Calculated properties

otherwise adsorbate-free Ge(001)-(2×1), reaction F* + H* → HF(g) (recombinative desorption) at facing atoms of two dimer rows (Ge-F and Ge-H), 2.56 nm² cell
functional: r²SCAN+rVV10
ZPVE correction to the activation barrier: -0.10 eV
difference in zero-point energy between the separated products and the reactant state (products minus reactant): -0.01 eV

amorphous In-Zn oxide (In:Zn = 1:3), Zn atom (bonded to 4 O; 3.55 Å from the defect) at an O vacancy (charge 0; the missing O was bonded to 4 Zn; nearest metals Zn at 1.6 Å, Zn at 1.8 Å, Zn at 1.9 Å, Zn at 2.1 Å and Zn at 3.5 Å)
functional: LAK on r²SCAN geometries
remark: such values missed their lab check; a learned potential made the glass
⁶⁷Zn quadrupole coupling C_Q (eQV_zz/h): -16.2 MHz

insertion channel of the gas-phase SiCl2 + Ta(CH3)3Cl2 reaction leading to Ta(SiCl2CH3)(CH3)2Cl2
functional: ωB97X-D3(BJ)
interatomic distance of the former Ta–C bond in the product: 3.99 angstrom
Mayer's bond order for the ruptured tantalum-carbon bond in the reaction product: 0.00
Ta–Si internuclear separation for the product's new bond: 2.58 angstrom
Ta–Si Mayer bond order in the product (new bond): 0.88
Si–C internuclear separation for the product's new bond: 1.85 angstrom
Si–C Mayer bond order in the product (new bond): 1.18

diffusion of the interstitial N along the coincidence interface of NiAl(110) with Si-terminated 3C-SiC(111), matched at 10:14 surface cells, rotated by 10.9°, SiC strained by 1.4% and -0.6%
functional: DFT (r2SCAN)
remark: this method missed its lab check; an idealized interface
defect formation energy at the boundary minus that of the same defect in bulk NiAl: -2.94 eV

amorphous oxide with a metal composition of In:Ga:Zn = 2:1:2, O atom (bonded to 3 In; 1.49 Å from the defect) at interstitial H (charge -1; as a hydroxyl; nearest metals In at 2.6 Å, In at 2.7 Å, Ga at 2.7 Å, In at 2.8 Å and In at 3.0 Å)
functional: DFT (r2SCAN)
remark: not checked against measurements; a learned potential made the glass; it may ionize in a larger cell; metals trap two of the electrons, and in HSE06 such forms are almost never as stable as charge +1; includes a lasting rearrangement of the glass; without the cell's charged background, about 0.2 eV higher per unit of positive charge; with the core hole its sign may differ
initial-state chemical shift of the O 1s binding energy from its mean in the defect-free film: 0.27 eV
ΔEB(O 1s, initial state) with respect to the same site in the defect-free cell: 0.60 eV

HF2⁻ attack on a Si(OH)3-OSi(OSiH3)3 cluster representing SiO2 with Si–O bond rupture in aqueous medium, 3 further explicit waters, etchant at 1 mol/L, associative path
functional: PBE0-D3(BJ)/SMD//B3LYP-D4
remark: this method missed its lab check; the change with temperature is unreliable
log10 of the Eyring rate constant per bond (s⁻¹) at 80 °C and 1 M etchant: 2.6

the reactant complex of the gas-phase ligand exchange Cu(dmap)2 + Zn(C2H5)2 → Cu(C2H5)(dmap) + Zn(C2H5)(dmap), doublet; dmap: 1-dimethylamino-2-propoxide
functional: PW6B95-D3(BJ)//ωB97X-D3(BJ)
remark: not checked against measurements
relative enthalpy ΔH at 298 K (isolated reactants taken as zero): -66.0 kJ mol⁻¹

wurtzite AlN (P63mc), Y on Al's site next to Zn on Al's site, charge 0, spin 1/2, about Cs symmetry, nucleus: N with 2 Al at 1.86 to 1.87 Å, 1 Zn at 2.07 Å and 1 Y at 2.17 Å, with the most spin
functional: PBEsol on HSE06 geometries
a_iso(¹⁴N): 15.1 MHz
axial part b of the ¹⁴N hyperfine interaction (A∥ = a_iso + 2b): 19.9 MHz
¹⁴N NQCC: 3.37 MHz
Voronoi spin population of the atom: 0.424 electrons

OH⁻ attack on a Ge(OGeH3)2(OH)-OGeH3 cluster representing GeO2 with Ge–O bond rupture in aqueous medium, 3 further explicit waters, etchant at 1 mol/L, associative path
functional: ωB97M-V/SMD//B3LYP-D4
remark: this method missed its lab check
ΔEel(separated reactants → reactant complex): -77.1 kJ mol⁻¹
electronic energy of the first saddle point (Ge–O bond making with 2 H transfers) relative to the separated-reactant asymptote: -41.1 kJ mol⁻¹
electronic energy of the adduct intermediate relative to the separated reactants: -92.1 kJ mol⁻¹
electronic energy ΔE of the second TS (rupture of the Ge–O bond) measured from the separated reactants: -47.0 kJ mol⁻¹
ΔE_elec of the product complex vs. separated reactants: -79.2 kJ mol⁻¹

bare α-Al2O3(0001), reaction SiCl4 → SiCl3* + Cl* (dissociative adsorption), 1.37 nm² cell
functional: r²SCAN+rVV10
highest occupied level of the slab relative to the vacuum level before the reaction: -6.70 eV
pre-reaction slab LUMO (vs. vacuum): -1.34 eV
transition-state shift in the cell's outward dipole with respect to the surface before the reaction step: 0.03 e Å

intermediate in the gas-phase ligand metathesis AlF3 + In(CH3)3 → Al(CH3)F2 + In(CH3)2F, singlet, with both the old and the new bonds
functional: ωB97M-V//ωB97X-D3(BJ)
remark: not checked against measurements
relative enthalpy ΔH at 298 K (isolated reactants taken as zero): -131.2 kJ mol⁻¹

HfO2 (Pca2_1), N substituting for O neighboring Ti substituting for Hf, charge 0, spin 1/2, on the O site with 3 Hf at a mean 2.10 Å, about C1 symmetry, nucleus: Hf with 6 O at 2.03 to 2.24 Å and 1 N at 2.26 Å, 2.26 Å from the atom with the most spin
functional: hybrid DFT (HSE06)
remark: hardly checked against measurements for such a metal; this charge is never the stable one; the electron may be partly the host's own; the isotropic part lacks core polarization
isotropic hyperfine coupling constant of ¹⁷⁷Hf: -16.4 MHz
¹⁷⁷Hf anisotropic hyperfine parameter b (A∥ = a + 2b): -0.35 MHz

4H-SiC, S substituting for C neighboring N in an interstitial position, 4H polytype, charge +1, C1 symmetry, local vibrational mode: the highest of 2 found about its light atoms, an asymmetric C-N-Si stretch
functional: PBEsol at r²SCAN's lattice
harmonic wavenumber: 1298 cm⁻¹

SiH3(NMe2) adsorbed on bare monoclinic ZrO2(001), coverage 0.93 per nm², reacted: split into SiC2H8N (on O and Zr) and H (on Zr), 1 Si-H bond opened
functional: r²SCAN+rVV10
remark: not checked against measurements; the surface is metastable, as it has a lower form; other products may be lower
reaction energy for chemisorption from the gas, with reaction at the surface (negative = exothermic): -2.77 eV

amorphous InGaZnO4, Zn atom (bonded to 4 O; to 5 O without the defect; 3.74 Å from the defect) at an O vacancy with one H 4.2 Å away (charge -1; as H on metal; the missing O was bonded to 2 In, 1 Ga and 1 Zn; the metals nearest to the vacant site are In at 1.6 Å, In at 2.0 Å, Zn at 2.2 Å, Ga at 3.3 Å and Ga at 3.4 Å)
functional: LAK on r²SCAN geometries
remark: such values missed their lab check; a learned potential made the glass; metals trap two of the electrons, and in HSE06 such forms are almost never as stable as charge +1; the sign means little, as η is near 1
⁶⁷Zn quadrupole coupling C_Q (eQV_zz/h): 18.4 MHz

reaction Co(tmeda)Cl2* → Co(tmeda)Cl* + Cl* on Co/Si-terminated CoSi(100) precovered with 14.1 Si per nm², 1.56 nm² cell, tmeda: tetramethylethylenediamine
functional: r²SCAN+rVV10//rev-vdW-DF2
remark: the same calculation in rev-vdW-DF2 missed its lab check on clean surfaces' barriers; the surface itself rearranges; the energy of spin polarization is rev-vdW-DF2's; the slab's lower magnetic state isn't used
apparent activation energy relative to the gas-phase reactant: -1.38 eV

NH2 adsorbed on Br-precovered Mo(321) with 6.3 Br atoms per nm², 1.11 nm² cell
functional: rev-vdW-DF2
shortest N–Mo bond length between adsorbate and surface: 2.09 angstrom
intramolecular N–H bond length of the adsorbed species: 1.03 angstrom

Al2Sc (Fd-3m), free-standing 0.95 nm diameter [110] nanowire, 21 atoms per repeat, as Al14Sc7, 300 K, current along the wire
functional: PBEsol on rescaled r²SCAN geometries
remark: not checked against measurements; the density wasn't fully converged
ballistic conductance at E − EF = -0.2 eV: 3.30 G₀
ballistic conductance at E − EF = -0.1 eV: 3.14 G₀
ballistic conductance at E − EF = +0.1 eV: 2.91 G₀
ballistic conductance at E − EF = +0.2 eV: 2.52 G₀

the reaction Ir(CH2CHCH2)3* → Ir(CH2CHCH2)2* + CH2CHCH2* on Ir(211) precovered with 2.2 CH2CHCH2 per nm², 1.82 nm² cell
functional: harmonic transition-state theory on RPBE//rev-vdW-DF2
remark: may be too fast, as any rise to the separated fragments isn't counted; the reactant is unbound in this method, so this means little
log10 kf(200 °C) in s⁻¹: 13.0
log10 kf(300 °C) in s⁻¹: 13.1
log10 kf(400 °C) in s⁻¹: 13.1

amorphous ternary oxide containing indium and gallium in a mole ratio of 1 to 2, O atom (bonded to 1 In and 2 Ga; to 2 In and 1 Ga without the defect; 3.66 Å from the defect) at an O vacancy (charge 0; the missing O was bonded to 2 In and 1 Ga; nearest metals Ga at 1.6 Å, In at 1.7 Å, In at 2.7 Å, In at 2.9 Å and Ga at 3.4 Å)
functional: DFT (r2SCAN)
remark: such values missed their lab check; a learned potential made the glass; the sign means little, as η is near 1
nuclear quadrupole coupling constant C_Q of ¹⁷O: -4.84 MHz
EFG asymmetry parameter η: 0.91

HF attack on a Ge(SiH3)(OH)2-SiH3 cluster representing SiGe with Ge–Si bond rupture in aqueous medium, 6 further explicit waters, etchant at 1 mol/L, associative path
functional: r²SCAN-D4/SMD//B3LYP-D4
remark: this method missed its lab check; ωB97M-V's barriers for Ge and SiGe are far above those from measured etch rates
Gibbs free energy barrier at 25 °C (largest rise from the reactants or any preceding minimum): 137.1 kJ mol⁻¹
log10 of the Eyring rate constant per bond (s⁻¹) at 25 °C and 1 M etchant: -11.2

the reaction Hf(NH3)Cl2* → Hf(NH3)Cl* + Cl* on Hf/N-terminated HfN(100)
functional: harmonic transition-state theory on r²SCAN+rVV10//rev-vdW-DF2
remark: the same calculation in rev-vdW-DF2 missed its lab check on barriers
log10 kf(200 °C) in s⁻¹: 2.4
log10 kf(300 °C) in s⁻¹: 4.1
log10 kf(400 °C) in s⁻¹: 5.4

protonolysis reaction Ti(OH)F3(g) + H2O(g) → Ti(OH)2F2(g) + HF(g)
functional: transition-state theory with Eckart tunneling on ωB97M-V//ωB97X-D3(BJ)
remark: this method missed its lab check on rates
high-pressure-limit log₁₀(reaction efficiency per collision) at 100 °C: -10.0
high-pressure-limit log₁₀(reaction efficiency per collision) at 200 °C: -8.9
high-pressure-limit log₁₀(reaction efficiency per collision) at 300 °C: -8.2
high-pressure-limit log₁₀(reaction efficiency per collision) at 400 °C: -7.7

α-Ga2O3 (R-3c), Zn substituting for Ga, charge +1, 2 unpaired electrons, no free-carrier scattering, 1e20 defects/cm³, 300 K, relaxation-time approximation
functional: PBEsol (partly with r²SCAN force constants) + T-matrix and Boltzmann transport
remark: the same calculation in r2SCAN missed its lab check on dopants that give free carriers; the defect's scattering is probably a little low; leaves out scattering by the defect's spin or reorientation; the change in the bonds probably reaches beyond the atoms calculated; sensitive to a small gap between the defect's levels
frequency below which phonons contribute 50% of κL: 2.4 THz
phonon MFP Λ at κ_cum/κL = 50%: 63 nm

GaAs (F-43m), As_Ga at the As core of the perfect 60° dislocation, Burgers vector 1/2⟨110⟩, line along ⟨110⟩, glide plane (111), core structure: glide set, with a 5/7 ring and a single period, one defect per 16.0 Å of line
functional: HSE06 on r²SCAN geometries
remark: not checked against measurements
most stable charge state at the dislocation core with the Fermi level at mid-gap: 0.00 e
lowest-formation-energy charge state in the bulk crystal, EF at midgap: 1 e
+2/0 charge-state transition energy at the dislocation core, referenced to the bulk valence band edge: 0.60 eV
bulk defect level (+2/+1) above Ev: 0.50 eV
bulk defect level (+1/0) above Ev: 0.86 eV

clean rhenium (0001) surface, ordered monolayer of the amine C8H19N (R-NH2 → RNH2*, R = octyl), 3.81 molecules per nm², 1 per cell
functional: BEEF-vdW on rev-vdW-DF2 geometries
remark: this kind of calculation missed its lab check; such changes were mostly too negative
work function difference (coated minus uncoated): -2.60 eV

amorphous oxide with a metal composition of In:Ga:Zn = 1:2:1, O atom (bonded to 2 In and 1 Ga at 2.04 to 2.16 Å), defect-free, quenched sample 8
functional: r²SCAN with semicore states
remark: such values missed their lab check; a learned potential made the glass
nuclear quadrupole coupling constant C_Q of ¹⁷O: 6.15 MHz

iron interstitial in amorphous Si3N4, charge 0, mean over cells
functional: DFT (r2SCAN)
remark: a learned potential made the glass; the guest binds to a flaw of the glass in some cells; charge or spin leaves the guest in some cells; an electronic state is unsure
Bader charge of Fe in the initial state of the migration: 0.80 e
net magnetic moment (spin) before the hop: 3.5 μB
shortest interatomic distance to Fe in the initial state of migration: 2.00 angstrom
strain energy of the glass in the initial state of migration: 2.70 eV

A-type La2O3, N substituting for O, net spin 1 μB at charge +4 and 2 μB at charge +3, in a metastable form at charge +4
functional: HISS + one-dimensional multiphonon theory with HSE06 coupling
remark: may be a broken-symmetry spin state; one charge is never the lowest (negative U); the host also self-traps holes; other routes probably dominate; the repulsion is overstated; such values missed their lab check badly, and real capture can be far faster
direct multiphonon hole capture cross-section at room temperature, charge state +3: 1.4e-21 cm²

wurtzite Al0.67Sc0.33N(0001) film sandwiched between Ti-terminated TiN(111) electrodes under short-circuit conditions, 8 cation planes thick, ordered alloy with zigzag chains of the rarer cation, rock-salt TiN strained to fit the film, abrupt single-domain model, polarized from bottom to top, with one N moved from the film's outermost layer into the electrode at the bottom interface, one per 55 Å², neutral cell, planes counted from the interface that the polarization points away from
functional: r²SCAN+rVV10
remark: not checked against measurements; the electrode is strained by up to 5.6%
Fermi-level-referenced band shift from the defect at cation plane 7: -0.02 eV
Fermi-level-referenced band shift from the defect at cation plane 8: 0.01 eV

amorphous Si2N2O, reaction Si-O + CH3OH → Si-OCH3 + H-O of one molecule with one Si-O bond, at one 1.64 Å bond picked as typical, with the attacked Si bonded to 1 O and 3 N, and the leaving O to 2 Si at an angle of 128° to the bond
functional: PBE0-D3(BJ) on r²SCAN+rVV10 geometries
remark: barely checked against measurements; a learned potential made the glass; other bonds change too; probably about 0.2 eV too low, to judge by coupled cluster on molecules; includes the molecule's move from another atom, where it may react more easily; the attacked bond doesn't fully break
energy barrier relative to the most stable pre-reaction complex at the bond: 2.94 eV

bare diamond(100) with an (2×1) reconstruction of symmetric dimers, O atom (bonded to H and C) of intact adsorbed acetic acid, coverage 0.99 per nm²
functional: r²SCAN ΔSCF on r²SCAN+rVV10 geometries
remark: a lower magnetic state wasn't used; at best metastable, as a reacted form is lower
O 1s BE (vs. E_vac of the adsorbate-free surface, one-point calibration to experiment): 537.69 eV